formula & symmetry & system & method & elastic strain energy [meV atom⁻¹] & average in-plane stress (tensile positive) [GPa] \\
\hline
C1 S1 Sc2 & P3m1, no. 156 & biaxial ε$_∥$ = -0.75%, (0001) plane & PBE & 0.825 & -0.763 \\